First-principles data

At the vdW-DF level, Au4Ni2Pd3Sb3 (P3m1, trigonal) shows a magnetization M of 0.08 μB per atom. According to rev-vdW-DF2, MoReTe4 (P-6m2, hexagonal) (at 3 GPa) (remark: doubtful) has a largest local magnetic moment (spin contribution) of 0.081 μB. At the LDA level, CaZrC4 (P-1) (+3.6% biaxial strain in the (001) plane) (remark: doubtful: it includes the strain energy of another functional's geometry) shows a total energy per atom referenced to zero strain of 20.44 meV atom⁻¹. According to PBE, TiTaNbC3 (P-3m1) (P-3m1 order with 33% unlike pairs) has a lattice parameter a of 3.139 Å, a c-axis lattice parameter of 15.33 Å, a calculated density of 9.084 g/cc and a ⟨dNN⟩ of 2.208 Å. According to PBE, Pt3Ga3BC (Amm2, orthorhombic) has a ΔHf of 0.34 eV atom⁻¹. At the PBEsol level, Zn2HfSiO6 (R3, rhombohedral) shows an average electron effective mass of 0.36 m_0. At the PBEsol level, ordered AlP0.25As0.25Sb0.5 (Cm, monoclinic) (biaxial ε∥ = +2%, (100) plane) shows an average electron effective mass of 0.11 m_0. At the optB86b-vdW level, AlBAs2 (P-3m1, trigonal) shows a V/N of 16.2 Å^3/atom. According to PBE, Ti2CO2 (I-4m2, tetragonal) (at 4 GPa) has a lattice parameter a of 3.274 Å, a c-axis lattice parameter of 11.59 Å, a calculated density of 3.735 g/cc, a ⟨dNN⟩ of 1.879 Å, a min. O–1NN distance of 1.840 Å and a longest O–neighbour distance in the first coordination sphere of 1.840 Å. According to r2SCAN+rVV10, H4ScNF4 (I4/mcm, tetragonal) has a theoretical electronic band gap of 6.60 eV. According to r2SCAN, ScGa2AlO6 (R3, rhombohedral) has a V/N of 9.8 Å^3/atom. At the PBE level, ordered Sn1.5Si1.5Ge2C (Pmm2, orthorhombic) shows an electronic density of states near the Fermi level (within about 0.4 eV) of 0.145 states/eV per atom.